Simulation summary

r2SCAN+rVV10 run on rhombohedral GaIrCa2 (space group R3m, No. 160) finished: electric field gradient (EFG) Vzz at iridium nuclei = 14.6 ×10²¹ V/m², (Vxx − Vyy)/Vzz at the Ir site = 0.00, Ir quadrupolar coupling magnitude = 289 MHz, highest zero-field quadrupole resonance frequency of the Ir nuclei = 144 MHz
r2SCAN run on AuZn2Sn4 (space group R-3m) finished: electric field gradient (EFG) Vzz at gold nuclei = 0.41 ×10²¹ V/m², (Vxx − Vyy)/Vzz at the Au site = 0.00, Au quadrupolar coupling magnitude = 5.46 MHz, highest zero-field quadrupole resonance frequency of the Au nuclei = 2.73 MHz
r2SCAN+rVV10 run on tetragonal Au3PtBa2Sb4 (space group P-4m2, No. 115) finished: electric field gradient (EFG) Vzz at platinum nuclei = -3.39 ×10²¹ V/m², (Vxx − Vyy)/Vzz at the Pt site = 0.00
r2SCAN run on TiHg (space group P4/mmm) finished: electric field gradient (EFG) Vzz at mercury nuclei = -24.9 ×10²¹ V/m², (Vxx − Vyy)/Vzz at the Hg site = 0.00
r2SCAN run on Y4Ru3Au (space group P4/mmm) finished: electric field gradient (EFG) Vzz at gold nuclei = 3.51 ×10²¹ V/m², (Vxx − Vyy)/Vzz at the Au site = 0.00, Au quadrupolar coupling magnitude = 46.4 MHz, highest zero-field quadrupole resonance frequency of the Au nuclei = 23.2 MHz
r2SCAN run on monoclinic Zn3AuNi (space group P21/m, No. 11) finished: electric field gradient (EFG) Vzz at gold nuclei = -4.66 ×10²¹ V/m², (Vxx − Vyy)/Vzz at the Au site = 0.52
r2SCAN+rVV10 run on orthorhombic HgYFrSe3 (space group Cmcm, No. 63) finished: electric field gradient (EFG) Vzz at mercury nuclei = -18.7 ×10²¹ V/m², (Vxx − Vyy)/Vzz at the Hg site = 0.26
r2SCAN run on tetragonal Ir5MgY2B2 (space group P4/mbm, No. 127) finished: electric field gradient (EFG) Vzz at boron nuclei = 0.28 ×10²¹ V/m², (Vxx − Vyy)/Vzz at the B site = 0.50